Simulation summary

When Ga4Mg4Ca3 (Immm) is calculated with r²SCAN, the resistivity rise at 300 K is 0.36 % per K, the resistivity at 77 K is 5.9 μΩ cm, the resistivity of 8nm wire along best of three axes at 300 K is 45 μΩ cm, the current weighted mean free path at 300 K is 5.7 nm, the Drude lifetime at 300 K is 9.6 fs and the electronic thermal conductivity by Wiedemann Franz at 300 K is 22 W/(m K). We ran PBEsol+SOC on Bi3Ba (Pm-3m) and found that its resistivity rise at 300 K is 0.34 % per K, its resistivity at 77 K is 21 μΩ cm, its resistivity of 8nm wire along best of three axes at 300 K is 110 μΩ cm, its current weighted mean free path at 300 K is 2.4 nm, its Drude lifetime at 300 K is 2.8 fs and its electronic thermal conductivity by Wiedemann Franz at 300 K is 8.6 W/(m K). We ran r²SCAN on Ga7Ni3 (Im-3m) and found that its resistivity rise at 300 K is 0.36 % per K, its resistivity at 77 K is 2.7 μΩ cm, its resistivity of 8nm wire along best of three axes at 300 K is 41 μΩ cm, its current weighted mean free path at 300 K is 12 nm, its Drude lifetime at 300 K is 13 fs and its electronic thermal conductivity by Wiedemann Franz at 300 K is 48 W/(m K). We ran r²SCAN on SnPtSm (P-62m) and found that its resistivity rise at 300 K is 0.34 % per K, its resistivity at 77 K is 7.4 μΩ cm, its resistivity of 8nm wire along best of three axes at 300 K is 34 μΩ cm, its current weighted mean free path at 300 K is 11 nm, its Drude lifetime at 300 K is 19 fs and its electronic thermal conductivity by Wiedemann Franz at 300 K is 21 W/(m K). We ran r²SCAN on ω-hafnium and found that its resistivity rise at 300 K is 0.35 % per K, its resistivity at 77 K is 7.1 μΩ cm, its resistivity of 8nm wire along best of three axes at 300 K is 55 μΩ cm, its current weighted mean free path at 300 K is 5.1 nm, its Drude lifetime at 300 K is 11 fs and its electronic thermal conductivity by Wiedemann Franz at 300 K is 20 W/(m K). We ran PBEsol+SOC on Pt2LaSrAs2 (P-3m1) and found that its resistivity rise at 300 K is 0.35 % per K, its resistivity at 77 K is 6.4 μΩ cm, its resistivity of 8nm wire along best of three axes at 300 K is 35 μΩ cm, its current weighted mean free path at 300 K is 8.1 nm, its Drude lifetime at 300 K is 13 fs and its electronic thermal conductivity by Wiedemann Franz at 300 K is 23 W/(m K). When Ru5Nb3B2 (P4/mbm) is calculated with r²SCAN, the resistivity rise at 300 K is 0.35 % per K, the resistivity at 77 K is 19 μΩ cm, the resistivity of 8nm wire along best of three axes at 300 K is 74 μΩ cm, the current weighted mean free path at 300 K is 5.8 nm, the Drude lifetime at 300 K is 6.5 fs and the electronic thermal conductivity by Wiedemann Franz at 300 K is 7.2 W/(m K). We ran r²SCAN on Mg2BaSi2 (I4/mmm) and found that its resistivity rise at 300 K is 0.37 % per K, its resistivity at 77 K is 8.9 μΩ cm, its resistivity of 8nm wire along best of three axes at 300 K is 120 μΩ cm, its current weighted mean free path at 300 K is 10 nm, its Drude lifetime at 300 K is 20 fs and its electronic thermal conductivity by Wiedemann Franz at 300 K is 11 W/(m K). We ran r²SCAN on AgSe2 (Pnnm) and found that its resistivity rise at 300 K is 0.34 % per K, its resistivity at 77 K is 7.5 μΩ cm, its resistivity of 8nm wire along best of three axes at 300 K is 42 μΩ cm, its current weighted mean free path at 300 K is 4.7 nm, its Drude lifetime at 300 K is 6.8 fs and its electronic thermal conductivity by Wiedemann Franz at 300 K is 21 W/(m K). When YNi2P2 (I4/mmm) is calculated with r²SCAN, the resistivity rise at 300 K is 0.38 % per K, the resistivity at 77 K is 2.3 μΩ cm, the resistivity of 8nm wire along best of three axes at 300 K is 26 μΩ cm, the current weighted mean free path at 300 K is 9.6 nm, the Drude lifetime at 300 K is 15 fs and the electronic thermal conductivity by Wiedemann Franz at 300 K is 41 W/(m K). When Pd2DySi2 (I4/mmm) is calculated with r²SCAN, the resistivity rise at 300 K is 0.37 % per K, the resistivity at 77 K is 2.4 μΩ cm, the resistivity of 8nm wire along best of three axes at 300 K is 16 μΩ cm, the current weighted mean free path at 300 K is 8.4 nm, the Drude lifetime at 300 K is 11 fs and the electronic thermal conductivity by Wiedemann Franz at 300 K is 51 W/(m K). We ran PBEsol+SOC on SnLa (Cmcm) and found that its resistivity rise at 300 K is 0.35 % per K, its resistivity at 77 K is 10 μΩ cm, its resistivity of 8nm wire along best of three axes at 300 K is 39 μΩ cm, its current weighted mean free path at 300 K is 5.0 nm, its Drude lifetime at 300 K is 12 fs and its electronic thermal conductivity by Wiedemann Franz at 300 K is 14 W/(m K). We ran r²SCAN on Ru2LaSrGe2 (P4mm) and found that its resistivity rise at 300 K is 0.35 % per K, its resistivity at 77 K is 14 μΩ cm, its resistivity of 8nm wire along best of three axes at 300 K is 78 μΩ cm, its current weighted mean free path at 300 K is 3.3 nm, its Drude lifetime at 300 K is 9.7 fs and its electronic thermal conductivity by Wiedemann Franz at 300 K is 9.4 W/(m K). We ran PBEsol+SOC on Sn2PdRhBa (P4/nmm) and found that its resistivity rise at 300 K is 0.35 % per K, its resistivity at 77 K is 5.7 μΩ cm, its resistivity of 8nm wire along best of three axes at 300 K is 40 μΩ cm, its current weighted mean free path at 300 K is 7.5 nm, its Drude lifetime at 300 K is 12 fs and its electronic thermal conductivity by Wiedemann Franz at 300 K is 27 W/(m K). When Ru5PdAl6 (Immm) is calculated with r²SCAN, the resistivity rise at 300 K is 0.38 % per K, the resistivity at 77 K is 1.5 μΩ cm, the resistivity of 8nm wire along best of three axes at 300 K is 19 μΩ cm, the current weighted mean free path at 300 K is 10 nm, the Drude lifetime at 300 K is 15 fs and the electronic thermal conductivity by Wiedemann Franz at 300 K is 59 W/(m K). We ran r²SCAN on AgHf (P4/nmm) and found that its resistivity rise at 300 K is 0.35 % per K, its resistivity at 77 K is 3.2 μΩ cm, its resistivity of 8nm wire along best of three axes at 300 K is 29 μΩ cm, its current weighted mean free path at 300 K is 8.5 nm, its Drude lifetime at 300 K is 15 fs and its electronic thermal conductivity by Wiedemann Franz at 300 K is 43 W/(m K). We ran PBEsol on Re4NdSi2 (Pnnm) and found that its resistivity rise at 300 K is 0.36 % per K, its resistivity at 77 K is 10 μΩ cm, its resistivity of 8nm wire along best of three axes at 300 K is 31 μΩ cm, its current weighted mean free path at 300 K is 3.7 nm, its Drude lifetime at 300 K is 11 fs and its electronic thermal conductivity by Wiedemann Franz at 300 K is 11 W/(m K). When Ga2PtLi (Fm-3m) is calculated with PBEsol+SOC, the resistivity rise at 300 K is 0.35 % per K, the resistivity at 77 K is 2.3 μΩ cm, the resistivity of 8nm wire along best of three axes at 300 K is 25 μΩ cm, the current weighted mean free path at 300 K is 10 nm, the Drude lifetime at 300 K is 9.4 fs and the electronic thermal conductivity by Wiedemann Franz at 300 K is 62 W/(m K). When AuSrSi3 (I4mm) is calculated with r²SCAN, the resistivity rise at 300 K is 0.38 % per K, the resistivity at 77 K is 3.1 μΩ cm, the resistivity of 8nm wire along best of three axes at 300 K is 28 μΩ cm, the current weighted mean free path at 300 K is 8.3 nm, the Drude lifetime at 300 K is 8.0 fs and the electronic thermal conductivity by Wiedemann Franz at 300 K is 32 W/(m K). When θ-copper dialuminide (I4/mcm) is calculated with r²SCAN, the resistivity rise at 300 K is 0.38 % per K, the resistivity at 77 K is 0.68 μΩ cm, the resistivity of 8nm wire along best of three axes at 300 K is 14 μΩ cm, the current weighted mean free path at 300 K is 16 nm, the Drude lifetime at 300 K is 12 fs and the electronic thermal conductivity by Wiedemann Franz at 300 K is 130 W/(m K). When HfScN2 (P4/mmm) is calculated with PBEsol+SOC, the resistivity rise at 300 K is 0.48 % per K, the resistivity at 77 K is 0.67 μΩ cm, the resistivity of 8nm wire along best of three axes at 300 K is 18 μΩ cm, the current weighted mean free path at 300 K is 12 nm, the Drude lifetime at 300 K is 11 fs and the electronic thermal conductivity by Wiedemann Franz at 300 K is 79 W/(m K). When Mg3Co2Ga7 (C2/c) is calculated with PBEsol, the resistivity rise at 300 K is 0.36 % per K, the resistivity at 77 K is 6.3 μΩ cm, the resistivity of 8nm wire along best of three axes at 300 K is 41 μΩ cm, the current weighted mean free path at 300 K is 5.7 nm, the Drude lifetime at 300 K is 12 fs and the electronic thermal conductivity by Wiedemann Franz at 300 K is 19 W/(m K). When Mg2Ba (P6_3/mmc) is calculated with r²SCAN, the resistivity rise at 300 K is 0.35 % per K, the resistivity at 77 K is 11 μΩ cm, the current weighted mean free path at 300 K is 4.7 nm, the Drude lifetime at 300 K is 9.6 fs, the electronic thermal conductivity by Wiedemann Franz at 300 K is 13 W/(m K) and the plasma energy is 3.0 eV. We ran r²SCAN on HfGeS (P4/nmm) and found that its resistivity rise at 300 K is 0.37 % per K, its resistivity at 77 K is 2.8 μΩ cm, its resistivity of 8nm wire along best of three axes at 300 K is 55 μΩ cm, its current weighted mean free path at 300 K is 19 nm, its Drude lifetime at 300 K is 24 fs and its electronic thermal conductivity by Wiedemann Franz at 300 K is 34 W/(m K).